Simulation summary

At the MS-B86bl level, an As-for-S substitution (next to 1 Mn and 2 Nb) in a sheet of NbMn$_2$S$_6$ (on 1 of 18 sublattice sites) (remark: doubtful) shows a M$_{tot}$ per cell of 16.49 μB.
At the r2SCAN level, an In-for-Al substitution (site 2 of 3) in RuCo$_2$Ni$_3$Al$_6$ (#10) (8.33% In substitution) (remark: doubtful) shows a M$_{tot}$ per cell of 2.254 μB.
According to r2SCANh, a Cr-for-Sn substitution in Ba$_4$PbSn$_3$O$_{12}$ (#229) (on 1 of 6 sublattice sites) has a M$_{tot}$ per cell of 2 μB and a highest spin magnetic moment among all atomic sites of 1.958 μB.
At the PBEsol level, H substituting for O (site 1 of 2) in MgMn2SnO6 (R3) (1 in 24) shows a M$_{tot}$ per cell of 33 μB and a highest spin magnetic moment among all atomic sites of 3.797 μB.
At the rVV10 level, a Cl-for-S substitution (site 3 of 4) in Sn$_5$S$_8$Se$_2$ (#164) (on 1 of 24 sublattice sites) (remark: doubtful) shows a M$_{tot}$ per cell of 0.235 μB and a highest spin magnetic moment among all atomic sites of 0.023 μB.
According to PBEsol, a Ge-for-Mo substitution (site 2 of 2) in β′-MoO$_3$ (on 1 of 8 sublattice sites) (remark: doubtful: the moment doesn't fit the electron count, so bands are partly filled on this k-mesh) has a M$_{tot}$ per cell of 1.778 μB and a highest spin magnetic moment among all atomic sites of 0.475 μB.
At the vdW-DF-cx level, a neutral H vacancy in CaZnPH (R-3m) (32-atom cell) (remark: doubtful: a missing or small moment may come from starting with too little spin, or none) shows a M$_{tot}$ per cell of 0.000 μB and a highest spin magnetic moment among all atomic sites of 0.000 μB.
At the vdW-DF-cx level, a neutral Al vacancy defect in delta-LiAlO$_2$ (supercell size: 40 atoms) shows a M$_{tot}$ per cell of 3 μB and a highest spin magnetic moment among all atomic sites of 0.567 μB.
According to r2SCAN, a neutral Ga vacancy defect in TiGaF$_6$ (#148) (supercell size: 32 atoms) has a M$_{tot}$ per cell of 0.999 μB and a highest spin magnetic moment among all atomic sites of 0.701 μB.
According to PBEsol, a vanadium-for-Ge substitution in alpha-quartz GeO$_2$ (on 1 of 9 sublattice sites) has a M$_{tot}$ per cell of 1 μB and a highest spin magnetic moment among all atomic sites of 0.720 μB.
At the HSE06 level, a Sb-for-Te substitution (site 1 of 4) in Cd$_4$ZnSTe$_4$ (#160) (on 1 of 16 sublattice sites) (remark: doubtful: a missing or small moment may come from starting with too little spin, or none) shows a M$_{tot}$ per cell of 0.000 μB and a highest spin magnetic moment among all atomic sites of 0.000 μB.
According to r2SCAN+D3(BJ)-ATM, a neutral O vacancy defect in CaRu$_2$O$_6$ (#162) (supercell size: 27 atoms) has a M$_{tot}$ per cell of 6 μB and a highest spin magnetic moment among all atomic sites of 1.654 μB.